DFT results

formula & system & theory & remark & result \\
\hline
amorphous SiO2 with 4.1 OH per 100 Å² of surface & reaction O-H* + SiH2(NEt2)2 → O-SiH2(NEt2)* + HNEt2 (SiH2(NEt2)2 = bis(diethylamino)silane) at a full inhibitor layer of (dimethylamino)trimethylsilane (bound by SiMe3(NMe2) + H* → SiC3H9* + C2H7N; 2.8 per nm²), less one molecule per cell,, surface cell area 1.45 nm² & optB88-vdW//r²SCAN+rVV10 & not checked against measurements; one patch of a glass that a learned potential made; the slab has a lower form & E_TS relative to the separated reactants -0.48 eV; activation energy from the adsorbed state 0.53 eV; transition-state energy difference between the inhibited and uninhibited surfaces (inhibited − uninhibited, each at its best site) 0.72 eV; E(adsorbed products) − E(separated reactants) -1.32 eV; energy of the separated products relative to the separated reactants -0.75 eV \\
a-Si3N4 with 4.3 NH2/nm² and 4.3 NH/nm² & reaction N-H* + HfCl4 → N-HfCl3* + HCl at a full inhibitor layer of HCOOH (bound by HCOOH + NH2* → CHO2* + NH3; 4.3 per nm²), less one molecule per cell,, surface cell area 1.16 nm² & HSE06-D3(BJ)//r²SCAN+rVV10 & not checked against measurements; its edge-sharing tetrahedra may be unusually reactive; one patch of a glass that a learned potential made; the slab has a lower form & E_TS relative to the separated reactants -0.05 eV; activation energy from the adsorbed state 1.49 eV; transition-state energy difference between the inhibited and uninhibited surfaces (inhibited − uninhibited, each at its best site) 1.45 eV; E(adsorbed products) − E(separated reactants) -0.27 eV; energy of the separated products relative to the separated reactants 0.23 eV \\
amorphous HfO2 with 6.7 OH per 100 Å² of surface & reaction [C5H7O2]* + Ru(EtCp)2 → EtCp* + [C5H7O2]Ru(EtCp)* (Ru(EtCp)2 = bis(ethylcyclopentadienyl)ruthenium) at a full inhibitor layer of acetylacetone (enol) (bound by Hacac + OH* → C5H7O2* + H2O; 3.3 per nm²), less one molecule per cell,, surface cell area 1.19 nm² & r²SCAN+rVV10 & not checked against measurements; from a constrained structure, not a true saddle; one patch of a glass that a learned potential made & E_TS relative to the separated reactants 4.22 eV \\
bare Ru(0001) & reaction Ru(C6H6)(chd) → Ru(chd)* + C6H6* (Ru(C6H6)(chd) = (benzene)(1,3-cyclohexadiene)ruthenium) at a full inhibitor layer of acetylacetone (enol) (bound by Hacac → C5H7O2* + ½ H2; 2.5 per nm²), 1.57 nm² cell & rev-vdW-DF2//r²SCAN+rVV10 & not checked against measurements; from a constrained structure, not a true saddle; the inhibitors move aside, over an unknown barrier; the true top may be higher & E_TS relative to the separated reactants 1.81 eV; activation energy from the adsorbed state 2.57 eV; transition-state energy difference between the inhibited and uninhibited surfaces (inhibited − uninhibited, each at its best site) 4.37 eV \\
clean (110) surface of tungsten & reaction MoCl5 → MoCl4* + Cl* at a full inhibitor layer of trimethoxy(propyl)silane (bound by Si(nPr)(OMe)3 → SiC5H13O2* + CH2O* + ½ H2; 2.0 per nm²), less one molecule per cell,, surface cell area 1.48 nm² & r²SCAN+rVV10 & not checked against measurements; from a constrained structure, not a true saddle; other bonds change too; the reference layer relaxed to a lower form & E_TS relative to the separated reactants -6.29 eV; activation energy from the adsorbed state 0.50 eV; transition-state energy difference between the inhibited and uninhibited surfaces (inhibited − uninhibited, each at its best site) 0.47 eV \\
amorphous Al2O3 with 7.2 OH per 100 Å² of surface & reaction O-H* + MoO2Cl2 → O-MoO2Cl* + HCl at a full inhibitor layer of methanethiol (bound by MeSH + OH* → CH3S* + H2O; 4.5 per nm²), surface cell area 1.11 nm² & r²SCAN+rVV10 & not checked against measurements; one patch of a glass that a learned potential made; the slab has a lower form & E_TS relative to the separated reactants 0.27 eV; activation energy from the adsorbed state 1.40 eV; E(adsorbed products) − E(separated reactants) -0.47 eV; energy of the separated products relative to the separated reactants -0.15 eV \\
bare Mo(110) & reaction GaMe3 → C3H8Ga* + H* (by C-H scission; GaMe3 = trimethylgallium) at a full inhibitor layer of butanethiol (bound by BuSH → C4H9S* + ½ H2; 5.9 per nm²), less one molecule per cell,, 1.54 nm² cell & optB88-vdW//r²SCAN+rVV10 & not checked against measurements; the top may be a constrained point on the way into the layer & E_TS relative to the separated reactants 0.57 eV; transition-state energy difference between the inhibited and uninhibited surfaces (inhibited − uninhibited, each at its best site) 1.65 eV \\